non-crystalline In₂₀Si₂₂Se₅₈ (at.%); DFT-r2SCAN (remark: a learned potential made the glass); static dielectric constant 12.7
non-crystalline (La₂O₃)₀.₄₄₄(TiO₂)₀.₃₇(ZrO₂)₀.₁₄₈(Ta₂O₅)₀.₀₃₇; DFT-r2SCAN (remark: a learned potential made the glass); static dielectric constant 23.8